Simulation summary

[DFT (r2SCAN)] LiSmCu2P2 (P-3m1): G-modulus = 61.9 GPa, E = 153 GPa, Poisson's ratio = 0.24, calculated density = 6.24 g/cc, bulk modulus = 94.6 GPa, Ranganathan–Ostoja-Starzewski anisotropy index = 1.4
[DFT (r2SCAN)] ZrIrCu4 (F-43m): G-modulus = 73.6 GPa, E = 196 GPa, Poisson's ratio = 0.33, calculated density = 11.3 g/cc, bulk modulus = 194 GPa, Ranganathan–Ostoja-Starzewski anisotropy index = 0.06
[DFT (r2SCAN)] Ba3Sc2O7 (I4/mmm): G-modulus = 45.8 GPa, E = 120 GPa, Poisson's ratio = 0.31, calculated density = 5.39 g/cc, bulk modulus = 107 GPa, Ranganathan–Ostoja-Starzewski anisotropy index = 0.46
[DFT (r2SCAN)] Mg2RhGeSi (C2/m): G-modulus = 45.7 GPa, E = 118 GPa, Poisson's ratio = 0.30, calculated density = 4.91 g/cc, bulk modulus = 95.8 GPa, Ranganathan–Ostoja-Starzewski anisotropy index = 0.43
[DFT (r2SCAN)] Ta2Nb3W2 (C2/m): G-modulus = 55.9 GPa, E = 154 GPa, Poisson's ratio = 0.38, calculated density = 13.8 g/cc, bulk modulus = 216 GPa, Ranganathan–Ostoja-Starzewski anisotropy index = 0.29
[r2SCAN+rVV10] C11H8CdClN3S (P-1): G-modulus = 6.7 GPa, E = 17.7 GPa, Poisson's ratio = 0.32, calculated density = 2.07 g/cc, bulk modulus = 14.3 GPa, Ranganathan–Ostoja-Starzewski anisotropy index = 5.2
[DFT (r2SCAN)] RhIrCuGe (F-43m): G-modulus = 81.3 GPa, E = 220 GPa, Poisson's ratio = 0.35, calculated density = 13.6 g/cc, bulk modulus = 245 GPa, Ranganathan–Ostoja-Starzewski anisotropy index = 0.19
[r2SCAN+rVV10] LaY2Se3 (Immm): G-modulus = 35.6 GPa, E = 93.5 GPa, Poisson's ratio = 0.31, calculated density = 6.10 g/cc, bulk modulus = 83.0 GPa, Ranganathan–Ostoja-Starzewski anisotropy index = 4.3
[DFT (r2SCAN)] Ir2CuZn (C2/m): G-modulus = 89.9 GPa, E = 241 GPa, Poisson's ratio = 0.34, calculated density = 15.8 g/cc, bulk modulus = 247 GPa, Ranganathan–Ostoja-Starzewski anisotropy index = 1.1
[DFT (r2SCAN)] TbVB4 (Pbam): G-modulus = 203 GPa, E = 464 GPa, Poisson's ratio = 0.14, calculated density = 6.97 g/cc, bulk modulus = 214 GPa, Ranganathan–Ostoja-Starzewski anisotropy index = 0.18
[DFT (r2SCAN)] La2Ir3CuP4 (P-4m2): G-modulus = 68.5 GPa, E = 180 GPa, Poisson's ratio = 0.32, calculated density = 10.1 g/cc, bulk modulus = 162 GPa, Ranganathan–Ostoja-Starzewski anisotropy index = 0.12
[DFT (r2SCAN)] Ni6Pt5 (P1): G-modulus = 86.6 GPa, E = 229 GPa, Poisson's ratio = 0.32, calculated density = 15.4 g/cc, bulk modulus = 215 GPa, Ranganathan–Ostoja-Starzewski anisotropy index = 0.50